Calculated properties

Li2O2Zn (#194) by r2SCAN+rVV10 → mass per unit volume 3.90 g/cc, decomposition energy (negative if stable) 63 meV/atom, atomisation energy per atom 3.95 eV/atom
lithium aluminum nitride (Li3AlN2) (#206) by r2SCAN+rVV10 → mass per unit volume 2.42 g/cc, decomposition energy (negative if stable) -158 meV/atom, atomisation energy per atom 4.06 eV/atom; vs experimental value: density = 2.33 g/cm³ (cubic, experimental)